First-principles data

Crystal, Space group, System, Method, Remark, Result
AlTi2N, P6_3/mmc, Os_N defect, r2SCAN, -, Bader charge on Os -2.95 e; atomic magnetic moment of osmium 0 μ_B; relaxation volume 24.5 Å3; d_min(Os-Ti) 2.22 Å; d_min(Os-Al) 2.71 Å
the aqueous cleavage of the Ge-O bond of Ge(OH)3-OSiH3 (a cluster model of SiGe's oxide) by H3PO4, -, "2 further explicit waters, etchant at 1 mol/L, associative path", PBE0-D3(BJ)/SMD//B3LYP-D4, this method missed its lab check; the change with temperature is unreliable, lg(k/s⁻¹) per bond from Eyring theory at 80 °C and c(etchant) = 1 mol/L 5.2; lg(k/s⁻¹) per bond from Eyring theory at 160 °C and c(etchant) = 1 mol/L 4.6